When CsGeBr2Cl (Cm) (gap: HSE06, wavelength: 589, thickness: 500) is calculated with r²SCAN, the theoretical Kane energy of the transition across the least direct gap is 3.65 eV.
We ran r2SCAN+rVV10 on BaCu6As2 (P4/mmm) and found that its formation energy is -0.33 eV/atom.
We ran r²SCAN on TaCo2IrH (Pmma) and found that its theoretical band gap is 0.00 eV.
We ran HSE on thallium(I) tetrafluoroborate (F-43m) and found that its theoretical band gap is 7.20 eV.